Within r2SCAN on r2SCAN+rVV10 geometries, reacted SiCl4 (split into Cl3Si (on P) and Cl (on In)) on bare InP (110) substrate (surface concentration Γ = 0.68 nm⁻²) (remark: other products may be lower) is found to have an E$_{vac}$(with adsorbate) − E$_{vac}$(without adsorbate) of 0.28 eV.

The adsorbed product of the step OH* + N2H4 → NHNH2* + H2O on (010) β-Ga$_2$O$_3$ hydroxylated to 5.8 bridging and 5.8 terminal OH/nm² (surface concentration Γ = 0.73 nm⁻²) was studied in r2SCAN on r2SCAN+rVV10 geometries (remark: the product may have lower forms), where its E$_{vac}$(with adsorbate) − E$_{vac}$(without adsorbate) equals -0.28 eV.

The adsorbed product of the step O-H* + O-Ti(C5Me5)(OMe)2* → (O)2Ti(C5Me5)(OMe)* + MeOH (earlier: Ti(C5Me5)(OMe)3 binds at O-H and loses OMe as MeOH) on OH-terminated anatase TiO$_2$(001) (4.7 terminal OH nm⁻²) (surface concentration Γ = 0.78 nm⁻²) was studied in r2SCAN on r2SCAN+rVV10 geometries (remark: the real surface's full reconstruction is left out; the product may have lower forms), where its E$_{vac}$(with adsorbate) − E$_{vac}$(without adsorbate) equals -1.06 eV.

Within r2SCAN on r2SCAN+rVV10 geometries, intact adsorbed SiH2(NEt2)2 on ($\bar{1}$11)-oriented monoclinic HfO$_2$ after surface hydroxylation (2.3 × 10¹⁴ terminal and 2.3 × 10¹⁴ bridging OH groups/cm²) (surface concentration Γ = 0.57 nm⁻²) is found to have an E$_{vac}$(with adsorbate) − E$_{vac}$(without adsorbate) of -0.34 eV.

Adsorbed atomic H on H/Si(100)-(2×1) (1 ML, one H per dimer atom) (surface concentration Γ = 0.85 nm⁻²) was studied in r2SCAN on r2SCAN+rVV10 geometries (remark: a bond of the surface opens), where its E$_{vac}$(with adsorbate) − E$_{vac}$(without adsorbate) equals 0.00 eV.

Within r2SCAN on r2SCAN+rVV10 geometries, intact adsorbed InI3 on hydroxylated α-cristobalite SiO$_2$(101) (single silanols, 4.9 OH/nm²) (surface concentration Γ = 0.61 nm⁻²) is found to have an E$_{vac}$(with adsorbate) − E$_{vac}$(without adsorbate) of 0.28 eV.

Within r2SCAN on r2SCAN+rVV10 geometries, reacted WF6 (split into F5W (on In and O) and F (on In)) on clean In$_2$O$_3$(111) (bixbyite, space group Ia-3) (surface concentration Γ = 0.56 nm⁻²) (remark: other products may be lower) is found to have an E$_{vac}$(with adsorbate) − E$_{vac}$(without adsorbate) of 0.42 eV.

Within r2SCAN on r2SCAN+rVV10 geometries, intact adsorbed Sn(NMe2)4 on clean (100) surface of germanium with p(2×2) ordering of buckled dimers (surface concentration Γ = 0.78 nm⁻²) (remark: at best metastable, as a reacted form is lower) is found to have an E$_{vac}$(with adsorbate) − E$_{vac}$(without adsorbate) of -1.34 eV.

Reacted EtSH (split into C2H5S (on Y) and H (on O)) on bixbyite-phase Y$_2$O$_3$(111) after hydroxylation, with 3.1 OH/nm² in bridging positions (surface concentration Γ = 0.52 nm⁻²) was studied in r2SCAN on r2SCAN+rVV10 geometries (remark: other products may be lower), where its E$_{vac}$(with adsorbate) − E$_{vac}$(without adsorbate) equals 0.16 eV.

Within r2SCAN on r2SCAN+rVV10 geometries, reacted Si2H6 (split into SiH2 (on N and Si), H (on Si) and SiH3 (on N and Si)) on bare β-Si$_3$N$_4$ (0001) surface (surface concentration Γ = 0.67 nm⁻²) (remark: the surface is metastable, as it has a lower form; other products may be lower) is found to have an E$_{vac}$(with adsorbate) − E$_{vac}$(without adsorbate) of -0.53 eV.